First-principles data

Calculations on the gas-phase dissociative electron attachment e⁻ + SiHF2 → SiHF⁻ + F with CCSD(T)//ωB97X-D3(BJ) (remark: not checked against measurements) yield a thermochemical threshold at 0 K of 4.51 eV. With PBE0-D3(BJ)/SMD//B3LYP-D4, we obtain for the aqueous cleavage of the Si-F bond of Si(OSiH3)2(OH)-F (a cluster model of fluorinated SiO2) by water (3 further explicit waters, in pure water, associative path) (remark: this method missed its lab check) a Gibbs energy ΔG of the post-reactive complex relative to the reactants at infinite separation (25 °C) of 22.0 kJ mol⁻¹. Calculations on a surface N atom (bonded to 3 Al, and to In of the adsorbate; level with the adsorbate-free surface's top heavy atom; one of 2 alike) beside intact adsorbed InMe3 on bare AlN (10-10) substrate (coverage 1.08 per nm²) with PBEsol ΔSCF on r2SCAN+rVV10 geometries (remark: its lab check passed, but had no case like this; partly dissociated, with a bond stretched by over 18%; at best metastable, as a reacted form is lower) yield a N 1s core-electron binding energy (CEBE) from the adsorbate-free substrate's vacuum level on a scale anchored to one measured line of 401.43 eV and a binding energy offset of the nitrogen 1s photoemission peak from the substrate's own peak of 0.08 eV. With transition-state theory on r2SCAN+rVV10, we obtain for the reaction H* + H* → H2(g) (recombinative desorption) at neighbouring atoms of two dimers in one row (Si-H and Si-H) on otherwise clean Si(001)-2×1, with one P atom in the nearest like top site that isn't bonded to the site (2.36 nm² cell) (remark: this method missed its lab check on barriers; a bare dimer is flat rather than buckled in some state) a log10 of the rate coefficient for crossing the barrier, in s⁻¹, at 400 °C of -2.8, a log10 of the rate coefficient for crossing the barrier, in s⁻¹, at 600 °C of 1.1, a log10 of the rate coefficient for crossing the barrier, in s⁻¹, at 800 °C of 3.5 and a log10 of the rate coefficient for crossing the barrier, in s⁻¹, at 1000 °C of 5.2. Calculations on an isolated slab with 6 metal-atom layers built from bulk P21/c Hf0.5Zr0.5O2 in the (100) orientation (Hf and Zr in alternate planes, 1×2 cell, bare) with r2SCAN on r2SCAN+rVV10 geometries (remark: not checked against measurements) yield a γ_surf (mean of both faces) of 1.83 J/m^2, an energy measured from that of the bulk P21/c monoclinic structure of 523.9 meV per cation and an absolute difference in E_vac between the top and bottom surfaces of 0.00 eV. Calculations on N on O's site next to N on O's site in InGaZnO4 (P2/m) (Ga and Zn ordered in rows, charge +3, C1 symmetry, atom: the other of the defect's two N, with 1 N and 1 Ga as neighbours) with r²SCAN (remark: further local modes may be missing) yield a valence angle ∠(N–N–Ga) of 100 °. Calculations on a silicon-for-indium substitution in AlIn3As4 (P-43m, #215) (an ordered alloy, with the pure elements as reservoirs) with HSE (remark: not checked against measurements) yield an E_form (EF at midgap) of 0.57 eV, a defect charge state q (EF at midgap) of 1 e and a ΔEf(q = +1) with the Fermi energy at the VBM of 0.05 eV. Calculations on an O dangling bond (backed by one Si) with added H near the interface of SiO2 on Si0.75Ge0.25(001) strained to Si (5.4 Å into the amorphous SiO2 from interface 1) with r²SCAN (remark: one site in one model; a lower structure may be missing; the same calculation in HSE06 missed its lab check) yield a passivation reaction energy relative to H2 molecules, with the Fermi level at Si0.75Ge0.25 midgap (negative if exothermic) of -2.10 eV.